Within r2SCAN+rVV10, Ag2MnSnSe4 (Pmn21, #31) is found to have an electron effective mass for density of states calculations of 0.14 mₑ, a NC (300 K) of 1.4e+18 per cm³, a splitting between the lowest CB and the next like-spin CB of 0.75 eV, a mh* of 0.96 mₑ, a mdh* of 1.6 mₑ and an effective density of states at the valence band edge at 300 K of 4.9e+19 per cm³.

Within r2SCAN+U, Sr2Cr2O7 (C2/m) is found to have an electron effective mass for density of states calculations of 5.4 mₑ, a NC (300 K) of 3.1e+20 per cm³, a splitting between the lowest CB and the next like-spin CB of 0.09 eV, a mh* of 34 mₑ, a mdh* of 20 mₑ and an effective density of states at the valence band edge at 300 K of 2.2e+21 per cm³.

Ca5O4(OH)2 (P-3m1) was studied in r2SCAN+rVV10, where its electron effective mass for density of states calculations equals 2.0 mₑ, its NC (300 K) equals 7e+19 per cm³, its ΔE to next CB equals 0.54 eV, its mh* equals 2.7 mₑ, its mdh* equals 4.2 mₑ and its effective density of states at the valence band edge at 300 K equals 2.1e+20 per cm³.

FeAs3O9 (Cc, #9) was studied in r2SCAN+U, where its electron effective mass for density of states calculations equals 17 mₑ, its NC (300 K) equals 1.8e+21 per cm³, its splitting between the lowest CB and the next like-spin CB equals 0.01 eV, its mh* equals 4.3 mₑ, its mdh* equals 5.3 mₑ and its effective density of states at the valence band edge at 300 K equals 3e+20 per cm³.

Within r²SCAN, KNa4GaO4 (Pbca, #61) is found to have an electron effective mass for density of states calculations of 0.39 mₑ, a NC (300 K) of 6.1e+18 per cm³, a ΔE to next CB of 0.41 eV, a mdh* of 31 mₑ, an effective density of states at the valence band edge at 300 K of 4.4e+21 per cm³ and a VB1–VB2 splitting of 0.00 eV.

Within r2SCAN+U, MnMoF6 (P-1, #2) is found to have an electron effective mass for density of states calculations of 19 mₑ, a NC (300 K) of 2.1e+21 per cm³, a splitting between the lowest CB and the next like-spin CB of 1.04 eV, a mh* of 6.0 mₑ, a mdh* of 11 mₑ and an effective density of states at the valence band edge at 300 K of 8.7e+20 per cm³.

Within r2SCAN+U, Ni2Mn3W(PO4)6 (P1, #1) is found to have an electron effective mass for density of states calculations of 2.4 mₑ, a NC (300 K) of 9.3e+19 per cm³, a splitting between the lowest CB and the next like-spin CB of 0.36 eV, a separation between Ec↑ and Ec↓ of 0.83 eV, a mh* of 19 mₑ and a mdh* of 8.9 mₑ.

SrP3N6H (P21/c, #14) was studied in r²SCAN, where its electron effective mass for density of states calculations equals 1.5 mₑ, its NC (300 K) equals 4.5e+19 per cm³, its ΔE to next CB equals 0.00 eV, its mh* equals 5.1 mₑ, its mdh* equals 9.3 mₑ and its effective density of states at the valence band edge at 300 K equals 7.1e+20 per cm³.

TlC3H2S (P-1, #2) was studied in r²SCAN, where its electron effective mass for density of states calculations equals 1.4 mₑ, its NC (300 K) equals 4.4e+19 per cm³, its ΔE to next CB equals 0.02 eV, its mh* equals 1.5 mₑ, its mdh* equals 3.7 mₑ and its effective density of states at the valence band edge at 300 K equals 1.8e+20 per cm³.

Within r²SCAN, Rb3BaBi(P2O7)2 (P21, #4) is found to have an electron effective mass for density of states calculations of 6.6 mₑ, a NC (300 K) of 4.2e+20 per cm³, a ΔE to next CB of 0.00 eV, a mh* of 21 mₑ, a mdh* of 8.9 mₑ and an effective density of states at the valence band edge at 300 K of 6.7e+20 per cm³.

CsTcO4 (Pnma, #62) was studied in r²SCAN, where its electron effective mass for density of states calculations equals 5.0 mₑ, its NC (300 K) equals 2.8e+20 per cm³, its ΔE to next CB equals 0.00 eV, its mh* equals 14 mₑ, its mdh* equals 16 mₑ and its effective density of states at the valence band edge at 300 K equals 1.7e+21 per cm³.

NaCeSiS4 (P21/m) was studied in r²SCAN, where its electron effective mass for density of states calculations equals 18 mₑ, its NC (300 K) equals 1.9e+21 per cm³, its splitting between the lowest CB and the next like-spin CB equals 0.01 eV, its mdh* equals 23 mₑ, its effective density of states at the valence band edge at 300 K equals 2.8e+21 per cm³ and its energy separation to the next valence band of the same spin equals 0.03 eV.

NiSnCl6 (P-31c, #163) was studied in r2SCAN+U+rVV10, where its electron effective mass for density of states calculations equals 1.5 mₑ, its NC (300 K) equals 4.8e+19 per cm³, its splitting between the lowest CB and the next like-spin CB equals 0.14 eV, its mh* equals 7.7 mₑ, its mdh* equals 14 mₑ and its effective density of states at the valence band edge at 300 K equals 1.3e+21 per cm³.

Within r2SCAN+rVV10, KNa2LiBr4 (Cmcm) is found to have an electron effective mass for density of states calculations of 0.36 mₑ, a NC (300 K) of 5.4e+18 per cm³, a ΔE to next CB of 0.89 eV, a mh* of 3.6 mₑ, a mdh* of 3.4 mₑ and an effective density of states at the valence band edge at 300 K of 1.6e+20 per cm³.

La(OH)2F (P21/m, #11) was studied in r²SCAN, where its electron effective mass for density of states calculations equals 0.72 mₑ, its NC (300 K) equals 1.5e+19 per cm³, its ΔE to next CB equals 0.71 eV, its mh* equals 2.8 mₑ, its mdh* equals 3.1 mₑ and its effective density of states at the valence band edge at 300 K equals 1.3e+20 per cm³.

Within r²SCAN, LiTaO3 (Pnma, #62) is found to have an electron effective mass for density of states calculations of 1.1 mₑ, a NC (300 K) of 3e+19 per cm³, a ΔE to next CB of 0.56 eV, a mh* of 3.0 mₑ, a mdh* of 4.2 mₑ and an effective density of states at the valence band edge at 300 K of 2.1e+20 per cm³.

C12H11Cl2HgNO3 (P-1) was studied in r2SCAN+rVV10, where its electron effective mass for density of states calculations equals 7.6 mₑ, its NC (300 K) equals 5.2e+20 per cm³, its ΔE to next CB equals 0.40 eV, its mh* equals 17 mₑ, its mdh* equals 8.7 mₑ and its effective density of states at the valence band edge at 300 K equals 6.4e+20 per cm³.

Within r²SCAN, SrGa2(P2O7)2 (P-1, #2) is found to have an electron effective mass for density of states calculations of 0.51 mₑ, a NC (300 K) of 9e+18 per cm³, a ΔE to next CB of 1.73 eV, a mh* of 5.2 mₑ, a mdh* of 6.8 mₑ and an effective density of states at the valence band edge at 300 K of 4.4e+20 per cm³.

Within r²SCAN, Rb2TiOs3O12 (C2, #5) is found to have an electron effective mass for density of states calculations of 2.6 mₑ, a NC (300 K) of 1e+20 per cm³, a splitting between the lowest CB and the next like-spin CB of 0.16 eV, a separation between Ec↑ and Ec↓ of 0.11 eV, a mh* of 5.3 mₑ and a mdh* of 4.6 mₑ.

Within r2SCAN+U, Ba2NiIrO6 (Fm-3m, #225) is found to have an electron effective mass for density of states calculations of 4.8 mₑ, a NC (300 K) of 2.6e+20 per cm³, a splitting between the lowest CB and the next like-spin CB of 0.00 eV, a mh* of 6.8 mₑ, a mdh* of 9.1 mₑ and an effective density of states at the valence band edge at 300 K of 6.9e+20 per cm³.

Within r²SCAN, CdGa4As4Se (R3m, #160) is found to have an electron effective mass for density of states calculations of 0.053 mₑ, a NC (300 K) of 3.1e+17 per cm³, a ΔE to next CB of 0.40 eV, a mh* of 0.48 mₑ, a mdh* of 1.1 mₑ and an effective density of states at the valence band edge at 300 K of 2.7e+19 per cm³.

ScTaRh2Bi2 (Pmn21, #31) was studied in r²SCAN, where its electron effective mass for density of states calculations equals 2.0 mₑ, its NC (300 K) equals 7e+19 per cm³, its ΔE to next CB equals 0.00 eV, its mh* equals 0.58 mₑ, its mdh* equals 1.1 mₑ and its effective density of states at the valence band edge at 300 K equals 2.7e+19 per cm³.

Within r2SCAN+rVV10, CsGd2CuTeS3 (Cmcm, #63) is found to have an electron effective mass for density of states calculations of 0.72 mₑ, a NC (300 K) of 1.5e+19 per cm³, a splitting between the lowest CB and the next like-spin CB of 0.03 eV, a mh* of 2.4 mₑ, a mdh* of 4.7 mₑ and an effective density of states at the valence band edge at 300 K of 2.6e+20 per cm³.

Within r2SCAN+rVV10, K2BrCl8 (P-1) is found to have an electron effective mass for density of states calculations of 5.5 mₑ, a NC (300 K) of 3.2e+20 per cm³, a splitting between the lowest CB and the next like-spin CB of 2.03 eV, a mh* of 4.3 mₑ, a mdh* of 5.6 mₑ and an effective density of states at the valence band edge at 300 K of 3.3e+20 per cm³.

KAuCl2 (R-3m, #166) was studied in r2SCAN+rVV10, where its electron effective mass for density of states calculations equals 0.81 mₑ, its NC (300 K) equals 1.8e+19 per cm³, its ΔE to next CB equals 2.33 eV, its mh* equals 1.9 mₑ, its mdh* equals 4.0 mₑ and its effective density of states at the valence band edge at 300 K equals 2e+20 per cm³.

Within r²SCAN, Ca(AsF6)2 (I-42d) is found to have an electron effective mass for density of states calculations of 1.1 mₑ, a NC (300 K) of 3e+19 per cm³, a ΔE to next CB of 0.50 eV, a mdh* of 46 mₑ, an effective density of states at the valence band edge at 300 K of 7.8e+21 per cm³ and a VB1–VB2 splitting of 0.00 eV.

MgS2O7 (P-1, #2) was studied in r²SCAN, where its electron effective mass for density of states calculations equals 0.63 mₑ, its NC (300 K) equals 1.3e+19 per cm³, its ΔE to next CB equals 0.91 eV, its mh* equals 15 mₑ, its mdh* equals 13 mₑ and its effective density of states at the valence band edge at 300 K equals 1.1e+21 per cm³.

Within r2SCAN+rVV10, BaAl2Se4 (P4/nbm, #125) is found to have an electron effective mass for density of states calculations of 0.52 mₑ, a NC (300 K) of 9.5e+18 per cm³, a ΔE to next CB of 0.40 eV, a mh* of 1.2 mₑ, a mdh* of 3.8 mₑ and an effective density of states at the valence band edge at 300 K of 1.9e+20 per cm³.

Cu2ZnSiSe2S2 (Fmm2) was studied in r²SCAN, where its electron effective mass for density of states calculations equals 0.20 mₑ, its NC (300 K) equals 2.2e+18 per cm³, its ΔE to next CB equals 0.77 eV, its mh* equals 0.77 mₑ, its mdh* equals 1.3 mₑ and its effective density of states at the valence band edge at 300 K equals 3.8e+19 per cm³.

Within r2SCAN+rVV10, C8H5F (P21) is found to have an electron effective mass for density of states calculations of 4.4 mₑ, a NC (300 K) of 2.3e+20 per cm³, a ΔE to next CB of 0.11 eV, a mh* of 15 mₑ, a mdh* of 11 mₑ and an effective density of states at the valence band edge at 300 K of 9.4e+20 per cm³.

Within r²SCAN, KAlP2S7 (C2, #5) is found to have an electron effective mass for density of states calculations of 3.1 mₑ, a NC (300 K) of 1.4e+20 per cm³, a ΔE to next CB of 0.18 eV, a mh* of 2.9 mₑ, a mdh* of 4.2 mₑ and an effective density of states at the valence band edge at 300 K of 2.1e+20 per cm³.

NaMn2CrF8 (Cmmm) was studied in r2SCAN+U, where its electron effective mass for density of states calculations equals 1.9 mₑ, its NC (300 K) equals 6.7e+19 per cm³, its splitting between the lowest CB and the next like-spin CB equals 0.45 eV, its separation between Ec↑ and Ec↓ equals 1.35 eV, its mh* equals 3.6 mₑ and its mdh* equals 4.8 mₑ.